Simulation summary

- Al₄PdSi (R3̄m, #166): r2SCAN D_calc 3.85 g cm⁻³, formation energy with respect to competing phases 29 meV atom⁻¹, cohesive energy (E_coh) 4.17 eV/atom, density of states at the Fermi level 0.29 per eV per atom
- Na2MgCrF7 (Imma), (011) surface: r²SCAN+U (remark: may be polar) surface energy σ 0.98 J/m2
- scheelite-type europium(II) molybdate, (112) surface plane: r²SCAN+U surface energy σ 0.64 J/m2
- BiNa₂K (Fm3̄m, #225): r2SCAN heat of formation -0.53 eV/atom